Computed values

* KRb2At3 (space group P-3m1), neutral K-site vacancy, 24-atom simulation cell, with respect to the elemental phases: r2SCAN+D3(BJ) (remark: doubtful: it includes the strain energy of another functional's geometry) E_f 4.48 eV